Hf2Ti2MoSn3 (C2/m) by r2SCAN → crystal density 9.58 g cm⁻³, E_coh 5.05 eV/atom, electronic density of states at the Fermi level N(EF) 0.465 per eV per atom
AlZrSb (P4/nmm) by r2SCAN → rigidity modulus 36 GPa, Young's modulus (Y) 96 GPa
Ti2CCl2 (R-3m) by r²SCAN+rVV10 → average volume per atom 15.4 A^3/atom
Ti2NdNaO6 (Pmn2_1) by r2SCAN → average volume per atom 11.4 A^3/atom
GaAs, doped with 10^18.1 cm⁻³ Zn, grown at 600 °C with anion share 0.55 by our DFT code (r²SCAN) → log10 hole carrier concentration (cm-3) 18.04, acceptor transition level relative to the VBM 0.0222 eV, thermodynamic supersaturation -0.864 eV
Mn3AlC (Pm-3m) by r2SCAN → formation energy -0.18 eV/atom
hexagonal 4H-SiC grown at T = 1800 °C (anion share 1) and doped to 10^20.3 cm⁻³ with aluminum and to 10^19.5 cm⁻³ with nitrogen by VASP (PBEsol with hybrid band edges) → log10 hole carrier concentration (cm-3) 17.06, acceptor transition level relative to the VBM 0.354 eV, thermodynamic supersaturation 0.283 eV
TiZrZn2N4 (Pm) by r2SCAN → formation energy -1.05 eV/atom
PdCaH2 (101) surface (P4/mmm) by r²SCAN+rVV10 → vacuum work function 3.12 eV
NiBiBa2O6 (Fm-3m) by r²SCAN+U → crystal density 7.65 g cm⁻³, electronic density of states at the Fermi level N(EF) 0.179 per eV per atom
SnO with 10^17.5 thallium dopant atoms per cubic centimetre, synthesized at 450 °C with the anion share set to 1 by VASP (PBEsol with hybrid band edges) (remark: in holes, at the solubility limit) → common logarithm of the doping limit per cubic centimetre 18.90
Rh2B (110) surface (I4/mcm) by PBE (remark: perhaps lowered by a distortion) → specific surface energy 1.61 J/m2
PbPoB2O6 (R-3) by r²SCAN+rVV10 → magnetization M 0.00 μB/atom
BaPdGa (P213) by the learned potential PET-MAD → E(lowest other structure found) − E(crystal) from an ML potential at its own optimized geometries 71 meV atom⁻¹
Cu2ZrGa (Fm-3m) by PBE → formation energy -0.30 eV/atom
NbZr11Rb2Te8 (Cmmm) by r2SCAN → average volume per atom 29.6 A^3/atom
YTeF (P4/nmm) by r2SCAN → magnetization M 0.00 μB/atom
AuBa (Cmcm) by PBE → crystal density 8.06 g cm⁻³, E_coh 3.21 eV/atom, electronic density of states at the Fermi level N(EF) 0.73 per eV per atom
BiICl2 (001) surface (P-1), against: InP by r²SCAN+rVV10 → semilocal IP 7.10 eV, electron affinity Eea calculated with a semilocal XC functional 4.12 eV
SrRa2TeO6 (Fm-3m) by r2SCAN → static dielectric constant 17.4
CuLuS2 (P3m1) by HSE06 → computed lowest direct bandgap 3.13 eV
InPO4 (indium(III) phosphate) (I4_1/amd) by PBEsol → formation energy -2.04 eV/atom
Mo2SeCl2 (Cmcm) by r²SCAN+rVV10 → formation energy -0.94 eV/atom
Al2BeS4 (Fd-3m), hydrogen interstitial by r²SCAN+rVV10, against HSE06's band edges → donor level of interstitial hydrogen below the conduction-band minimum 1.23 eV, acceptor ionization energy 1.92 eV, trap depth of the deepest defect level, relative to the nearest band edge 1.23 eV